According to transition-state theory on HSE06-D3(BJ)//r²SCAN+rVV10, the reaction O-Ge(OEt)3* + H2O → O-Ge(OH)(OEt)2* + EtOH (co-reactant's ligand exchange; following O-H* + Ge(OEt)4 → O-Ge(OEt)3* + EtOH; the grafted Ge is bonded to one O of the surface) on SiO₂(101) (α-cristobalite, 4.9 single silanols/nm²) (1.63 nm² cell) (remark: r2SCAN+rVV10 missed its lab check on barriers; a higher saddle may lie on the way; the products lie above the transition state) has a common logarithm of the rate coefficient in s⁻¹ for reaction from the adsorbed state at T = 300 °C of 3.7 and a common logarithm of the rate coefficient in s⁻¹ for reaction from the adsorbed state at T = 400 °C of 4.9.